Pd₄SiP (space group Fddd), Ge(Si), 1 out of 4 / DFT-r2SCAN / lattice constant a: 7.993 Å / lattice constant b: 8.024 Å / lattice constant c: 11.61 Å / mean distance from the doped site to its 8 nearest neighbours: 2.525 Å / change in volume per atom: 0.922 %